DFT results

Calculations on the reaction MoCl5 → MoCl4* + Cl* at a full inhibitor layer of butanal (bound by butanal → C4H7O* + ½ H2; 5.9 per nm²), less one molecule per cell, on pristine Mo(110) (1.54 nm² cell) with r2SCAN+rVV10 (remark: not checked against measurements; other bonds change too; the inhibitors move aside, over an unknown barrier) yield a reaction energy from the separated reactants to the adsorbed products of -2.86 eV.
Calculations on the reaction H* + H* → H2(g) (recombinative desorption) at the two atoms of the upper terrace's last dimer (Ge-H and Ge-H) on otherwise bare Si(001)-2×1 surface with rebonded SB-type steps (4.73 nm² cell) with RPBE//r2SCAN+rVV10 (remark: not checked against measurements; a structure isn't fully relaxed; the steps were kept buckled, though a level form with spins is lower in some methods) yield a net reaction energy to the desorbed, separated products of 0.76 eV, a ΔE(ads. products), pre-desorption reaction energy of 0.77 eV and a desorption energy E_des (gaseous product) of -0.01 eV.